Simulation summary

| Crystal | Space group | System | Method | Remark | Result |
|---|---|---|---|---|---|
| amorphous InGaZnO4 (a-InGaZnO4) | - | O atom (bonded to 1 Ga and 3 Zn; to 1 Ga and 2 Zn without the defect; 2.20 Å from the defect) at an O vacancy (charge +2; the missing O was bonded to 2 In and 2 Zn; nearest metals Zn at 2.0 Å, In at 2.2 Å, In at 2.5 Å, Zn at 2.6 Å and Ga at 3.1 Å) | DFT (r2SCAN) | not checked against measurements; a learned potential made the glass; includes a lasting rearrangement of the glass; without the cell's charged background, about 0.2 eV higher per unit of positive charge; with the core hole its sign may differ | initial-state O 1s binding-energy shift (relative to its element's mean in the defect-free film) 0.61 eV; initial-state O 1s binding-energy shift (relative to the same atom without the defect) 0.88 eV |
| alpha-cristobalite SiO2 (101) surface, single silanol coverage 4.9 /nm² | - | reaction O-Hf(C5H5)(NMe2)2* + NH3 → O-Hf(C5H5)(NH2)(NMe2)* + HNMe2 (co-reactant's ligand exchange; following O-H* + HfCp(NMe2)3 → O-Hf(C5H5)(NMe2)2* + HNMe2; the grafted Hf is bonded to one O of the surface), surface cell area 1.63 nm² | ωB97M-V//r2SCAN+rVV10 | r2SCAN+rVV10 missed its lab check on barriers; a higher saddle may lie on the way; a lower path may exist | activation barrier (from the adsorbed state) 1.15 eV; transition-state energy (relative to the separated reactants) 0.48 eV |
| non-crystalline In–Ga–Zn oxide with [In]:[Ga]:[Zn] = 1:3:6 | - | O atom (bonded to 1 Ga and 3 Zn; 3.18 Å from the defect) at an O vacancy (charge +2; the missing O was bonded to 1 Ga and 2 Zn; nearest metals Zn at 1.9 Å, Ga at 2.4 Å, Zn at 2.5 Å, Ga at 2.8 Å and Zn at 3.6 Å) | LAK on r2SCAN geometries | such values missed their lab check; a learned potential made the glass | quadrupole coupling C_Q of ¹⁷O -2.55 MHz |
| SiMe3Cl adsorbed on aminated monoclinic HfO2(001), with 3.8 bridging NH2 and 3.8 bridging OH per nm² | - | adsorbed without dissociation, 0.95/nm² | HSE06-D3//r2SCAN+rVV10 | not checked against measurements; the surface is metastable, as it has a lower form; at best metastable, as a reacted form is lower in r2SCAN+rVV10 | adsorption energy (negative if bound) -0.66 eV |
| gas-phase reaction AlH2(iPr) → AlH2 + iPr | - | - | a collision-limit estimate on r2SCAN-D4//PBE0-D3(BJ) | not checked against measurements | log10 of an upper bound on the high-pressure rate constant in s⁻¹ (200 °C) -10.7; log10 of an upper bound on the high-pressure rate constant in s⁻¹ (300 °C) -5.6; log10 of an upper bound on the high-pressure rate constant in s⁻¹ (400 °C) -2.1 |
| CHNH adsorbed on Si-terminated TaSi2(10-12) | - | - | rev-vdW-DF2 | - | N-H bond length within the adsorbate 1.03 Å |
| non-crystalline In–Ga–Zn oxide with [In]:[Ga]:[Zn] = 2:1:1 | - | O atom (bonded to 2 In and 2 Zn; 3.28 Å from the defect) at an O vacancy (charge +2; the missing O was bonded to 4 In; nearest metals In at 2.1 Å, In at 2.5 Å, In at 2.6 Å, In at 2.7 Å and Zn at 3.6 Å) | HSE06 on r2SCAN geometries | such values missed their lab check; a learned potential made the glass | quadrupole coupling C_Q of ¹⁷O 2.56 MHz |
| niobium trialuminide (Al3Nb) | I4/mmm, No. 139 | random vacancies on the Al sublattice, D0₂₂-type, defect concentration 4% on the aluminum sublattice, 3.1 per 100 sites overall, no phonons, direction-averaged | LDA + Kubo-Greenwood on PBEsol geometries | not checked against measurements; unreliable and perhaps mostly an artifact, as the method gives even the perfect crystal a sizable resistivity; the host has few or slow carriers, so it may be off severalfold | residual resistivity 153 μΩ cm; residual resistivity per defect concentration 49 μΩ cm per % of sites |